Calculated properties

Q: What does r2SCAN give for the (2 1 2) face of tetragonal MoNb3 (space group P4/mmm, No. 123)?
A: The work function is 3.8 eV.

Q: What does r2SCAN give for the (1 0 0) face of rock-salt InP (space group Fm-3m, No. 225)?
A: The adsorption energy of whole NH3 in r2SCAN is -0.57 eV.

Task: estimate the r2SCAN result for tetragonal AgAlHg2S4 (space group I-42m, No. 121).
Answer: density 5.86 g/cm³, energy above competing phases 22 meV/atom and cohesive energy 2.96 eV/atom

Q: What does r2SCAN give for the (2 0 1) face of orthorhombic N3Ti4 (space group Cmmm, No. 65)?
A: The work function is 3.0 eV.

Task: estimate the r2SCAN result for the (321) surface of Nb5Ga3 (space group I4/mcm).
Answer: surface energy 2.3 J/m2

Q: What does r2SCAN give for orthorhombic CoLa4Sn8 (space group Pmm2, No. 25)?
A: The shear modulus is 33 GPa and the Young's modulus is 82 GPa.

Q: What does r2SCAN give for tetragonal MgPd2Pr2 (space group P4/mbm, No. 127)?
A: The volume is 24 Å³/atom.

Q: What does r2SCAN give for EuY (space group R3m)?
A: The bulk modulus is 26 GPa.

Q: What does r2SCAN give for the (0 1 0) face of orthorhombic Bi2SiTh3 (space group Fddd, No. 70)?
A: The adsorption energy of whole NH3 in r2SCAN is -1.08 eV.

Q: What does r2SCAN+rVV10 give for cubic AsPb15Se16 (space group Im-3m, No. 229) (non-spin-polarized)?
A: The volume is 28 Å³/atom.

Task: estimate the RPBE result for the (1 1 2) face of tetragonal MgS2Zn (space group P-4m2, No. 115) (remark: on (112), next to Mg and S).
Answer: barrier to splitting gaseous H2 in RPBE 1.32 eV, transition-state energy for splitting H2 in RPBE 1.32 eV and energy of H2's fragments side by side in RPBE 1.19 eV

Q: What does r2SCAN give for Mn5Co2 (space group R-3m)?
A: The energy of formation is -0.1 eV/atom.

Q: What does r2SCAN give for tetragonal AgAl5Sc (space group P4/mmm, No. 123)?
A: The net moment is 0.0 μB/atom.

Q: What does r2SCAN give for HfTi4Bi4 (space group I4/m)?
A: The energy of formation is -0.3 eV/atom.

Q: What does r2SCAN give for triclinic Al14C18Ta7 (space group P1, No. 1) (non-spin-polarized)?
A: The density is 7.07 g/cm³, the cohesive energy is 6.52 eV/atom and the states at Fermi level is 0.138 per eV per atom.

Q: What does r2SCAN+rVV10 give for hexagonal DyInRh (space group P-62m, No. 189)?
A: The elongation of the equilibrium shape is 1, the flatness of the equilibrium shape is 1.05, the mean surface energy of the equilibrium shape is 1.47 J/m², the formation energy of a 5 nm particle is -0.623 eV per atom and the sphericity of the equilibrium shape is 0.96.